Computed values

[PET-OMAD-S (machine-learned potential)] NbSSe, isolated sheet, strained -0.5% along both in-plane axes: energy relative to the unstrained cell = 0.535 meV/atom, mean in-plane stress, positive in tension = -0.529 N/m